With hybrid DFT (HSE06), we obtain for Hf4TeSe3 (C2) a calculated electronic band gap of 0.00 eV.
Calculations on a neutral La-site vacancy (V(La)) in Al2Mn2LaC (P4/mmm) (24 atoms/cell) with DFT (LDA) (remark: doubtful) yield a total spin moment per cell of 8.262 μ_B.
With DFT (r2SCAN), we obtain for the (010) face of FeSc3C4 (Immm) (film thickness 4.3 Å) a surface energy per unit area of 2.38 J m-2.
With r²SCAN+SOC, we obtain for the (110) face of Ga2BaSi2 (Cmcm) (film thickness 11.9 Å) (remark: doubtful: it includes the strain energy of another functional's geometry) a surface energy per unit area of 0.88 J m-2.
With DFT (r2SCAN), we obtain for a neutral Ga-site vacancy (V(Ga)) (site 2 of 2) in Ga3InBa2 (Fmmm) (24-atom supercell, referenced to the pure elements) a formation enthalpy of 1.67 eV.
With PET-OMAD-S (machine-learned potential), we obtain for AuSrSbSe3 (P2_1/m) a cell volume per atom of 24.9 Å³ per atom.
Calculations on InLa6Ge2 (P-62m) with r²SCAN+SOC yield a cell volume per atom of 31.0 Å³ per atom.
Calculations on the (010) face of Y6As5Bi (C2/m) (film thickness 6.2 Å) with MACE-MPA-0 (machine-learned potential) yield a surface energy per unit area of 1.44 J m-2.